At the r2SCAN meta-GGA level, V in Im-3m (in tension along [111], other stresses relaxed) shows a distance between the V-V neighbours that the load stretches most (at 20% tensile strain) of 3.099 Å, a distance between the V-V neighbours that the load stretches most (at 22.5% tensile strain) of 3.164 Å and a distance between the V-V neighbours that the load stretches most (at 25% tensile strain) of 3.229 Å.